Simulation summary

Compound  Space group  System  Method  Remark  Result
Au₂In₆Sn intermetallic  P3̄m1  (101̄0) surface plane, 8.0 Å thick layer  DFT (PBEsol)  -  calculated bandgap 0.00 eV
yttrium erbium nickel silicide (YErNi₆Si₄)  P6/mmm  -  PET-OMat-S (machine-learned potential)  not the ground state  bulk elastic modulus 152 GPa
bismuth tantalum oxide (Bi₃TaO₇)  C222₁  W_Ta, site fraction 1/4  r2SCAN+D3(BJ)  doubtful: differences from other cells or methods may come from unequal k-meshes, smearings or other settings  maximum spin magnetic moment on a single atom 0.413 μ_B
NbV₅ intermetallic  P2/m  -  MVS  -  electronic DOS in a window of about ±0.4 eV centered on the Fermi energy 1.474 states/eV per atom